Computed values

DFT (PBEsol) run on TaCr2C2P (P63/mmc) finished: largest atomic moment = 0.72 μB, magnetisation = 0.00 T, size of the spin polarisation at Fermi level = 0.00 %, lead of parallel spins over the best other order = -20 meV per magnetic atom
r2SCAN+U run on Co4VO6(PO4) (C2) finished: largest atomic moment = 2.91 μB, magnetisation = 0.00 T, lead of parallel spins over the best other order = -116 meV per magnetic atom
DFT (r2SCAN) run on Sr3MgIrO6 (R-3c) (remark: the magnetic order is undecided) finished: largest atomic moment = 0.47 μB, magnetisation = 0.08 T, lead of parallel spins over the best other order = 1.5 meV per magnetic atom
DFT (r2SCAN) run on Nb3V2N6 (P63/mcm) finished: largest atomic moment = 0.71 μB, magnetisation = 0.12 T, size of the spin polarisation at Fermi level = 77 %, lead of parallel spins over the best other order = 17 meV per magnetic atom
DFT (r2SCAN) run on Fe8Rh3Pd (P4/nmm) (remark: the magnetic order is undecided) finished: largest atomic moment = 3.17 μB, magnetisation = 2.04 T, size of the spin polarisation at Fermi level = 53 %, lead of parallel spins over the best other order = -1 meV per magnetic atom
r2SCAN+U run on LiCrB2O5(OH) (Cc) finished: largest atomic moment = 1.73 μB, magnetisation = 0.28 T, lead of parallel spins over the best other order = 4 meV per magnetic atom
DFT (r2SCAN) run on CuGa3O6 (P21/c) finished: largest atomic moment = 0.91 μB, magnetisation = 0.00 T, lead of parallel spins over the best other order = -74 meV per magnetic atom
r2SCAN+rVV10 run on ZrMnP2S (I4/mmm) finished: largest atomic moment = 4.08 μB, magnetisation = 0.00 T, size of the spin polarisation at Fermi level = 0.00 %, lead of parallel spins over the best other order = -12 meV per magnetic atom